Computed values

Task: estimate the r2SCAN result for monoclinic AlGa3NPAs2 (space group Cm, no. 8).
Answer: volume per atom 18.7 A^3/atom

Task: estimate the PBEsol result for monoclinic Ga3Al2N2Sb3 (space group Cm, no. 8).
Answer: volume per atom 20.1 A^3/atom

Task: estimate the PET-OMat-S+D3(BJ) (machine-learned potential) result for rhombohedral HfS2 (space group R-3m, no. 166).
Answer: volume per atom 21.8 A^3/atom

Task: estimate the PET-MAD-S 1.6 (machine-learned potential) result for triclinic LiLuSeS (space group P1, no. 1).
Answer: volume per atom 20.7 A^3/atom